Calculations on GaSb (F-43m) at a substitutional Te doping level of 5.5×10²⁰ cm⁻³ (Sb-site dopant fraction x = 3.12%) (periodic dopant array, charge state q = 0, cell fixed to the undoped r2SCAN+rVV10 lattice, no SOC) with DFT (r2SCAN) (remark: the same calculation in HSE06 missed its lab check) yield a calculated change in the band gap (undoped host with as many electrons in jellium) of 0.000 eV.
Calculations on R3m-phase InGaZnO4 doped on the Zn site at Y/(Y + Zn) = 11.1 at.% (1.4×10²¹ Y atoms/cm³) (Ga and Zn on separate crystal planes, periodically arranged neutral dopants, cell fixed to the undoped r2SCAN one, spin-orbit interaction omitted) with HSE06 on r2SCAN geometries (remark: this method missed its lab check) yield a calculated change in the band gap (undoped host with as many electrons in jellium) of -0.130 eV, a rise of the absorption edge (undoped host with as many electrons in jellium) of 1.257 eV, an optical effective mass (undoped host with as many electrons in jellium) of 0.443 m_e and a unscreened plasma energy (undoped host with as many electrons in jellium) of 2.06 eV.
With TASK on r2SCAN geometries, we obtain for Fd-3m Ge_(1−x)Mg_x with x = 0.781% (3.4×10²⁰ substitutional Mg atoms per cm³) (regularly spaced neutral dopants, constrained to the pristine r2SCAN cell, no SO coupling, CBM assigned to the L point) (remark: the same calculation in HSE06 missed its lab check; the band edge that is followed isn't the host's outermost in this method) a calculated change in the band gap (undoped host with as many holes in jellium) of 0.008 eV.
Calculations on rutile-phase GeO2 (space group P42/mnm) with 2.08% of the Ge atoms replaced by Sb (7.5×10²⁰ cm⁻³) (periodically repeated neutral dopants, lattice constants fixed at the undoped r2SCAN values, no SOC) with DFT (r2SCAN) (remark: the same calculation in HSE06 missed its lab check) yield a calculated change in the band gap (undoped host with as many electrons in jellium) of 0.001 eV, a rise of the absorption edge (undoped host with as many electrons in jellium) of 1.050 eV, an optical effective mass (undoped host with as many electrons in jellium) of 0.412 m_e and a unscreened plasma energy (undoped host with as many electrons in jellium) of 1.58 eV.